Simulation summary

At the ωB97M-V//ωB97X-D3(BJ) level, gaseous Co(CO)2(NO)(OH2) (name: aquadicarbonyl(nitrosyl)cobalt) (remark: spin-contaminated) shows a Co 3d contribution to the orbital occupied by the extra electron in the fragmented anion of 82 %, a Co 4s contribution to the orbital occupied by the extra electron in the fragmented anion of 10 % and an RMS radius of the excess-electron orbital in the fragmented anion of 1.1 angstrom.